formula & symmetry & theory & volume per atom [A^3/atom] \\
\hline
SiGe$_{13}$ & I$\bar{4}$m2 & r²SCAN & 22.6 \\